Formula	System	Functional	Remark	Result
amorphous SiO2 with 4.1 OH/nm²	band of the Ru-C stretch of CH bonded to two C and Ru (the lower in wavenumber of 2 such; one mode per cell) at the reacting site before the step O-H* + O-Ru(EtCp)* → (O)2Ru* + EtCpH (earlier: Ru(EtCp)(dmpd) binds at O-H and loses dmpd as Hdmpd; dmpd = 2,4-dimethylpentadienyl), A_cell = 1.5 nm²	GGA-PBEsol	not checked against measurements; one small patch, and a learned potential made the glass; rough, from few k-points	IR intensity per cell summed over both in-plane directions 31 km/mol
β-Si3N4(0001) with NH2 and NH coverages of 6.0 and 6.0 nm⁻²	band of the Si-N stretch of NH bonded to Hf and Si (mixed with the motion of the slab's own bonds; twist of NH2 bonded to Hf and Si; 2 modes per cell) at the reacting site before the step N-Hf(NH2)(NMe2)2* + NH3 → N-Hf(NH2)2(NMe2)* + HNMe2 (earlier: Hf(NMe2)4 binds at N-H and loses NMe2 as HNMe2, then NH3 replaces the grafted group's NMe2 with NH2, releasing HNMe2), A_cell = 1.5 nm²	r2SCAN+rVV10	not checked against measurements	infrared band strength per cell for out-of-plane polarisation 85 km/mol
bare p(2x2) Si(100) slab with buckled Si–Si dimers	band of the Si-N stretch of N bonded to two C, Hf and Si (one mode per cell) at the reacting site after the step HfCp(NMe2)3 → Hf(C5H5)(NMe2)2* + NMe2*, A_cell = 1.2 nm²	rev-vdW-DF2	not checked against measurements; the product may have lower forms	infrared band strength per cell for out-of-plane polarisation 2.7 km/mol